Calculated properties

We ran r²SCAN on an O atom (bonded to 2 In and 2 Ga; 2.85 Å from the defect) at an O vacancy holding one H (charge +1; as H on metal; the missing O was bonded to 2 In and 1 Zn; nearest metals In at 2.1 Å, In at 2.1 Å, Zn at 2.7 Å, Zn at 3.6 Å and Zn at 3.6 Å) in amorphous InGaZnO4 of low density (5.53 g/cm³) (remark: not checked against measurements; a learned potential made the glass; without the cell's charged background, about 0.2 eV higher per unit of positive charge; with the core hole its sign may differ) and found that its O 1s BE shift (initial state only) vs. mean O BE of the defect-free film is 0.06 eV and its initial-state O 1s core-level shift (CLS) from the same atom's binding energy in the pristine structure is 0.09 eV.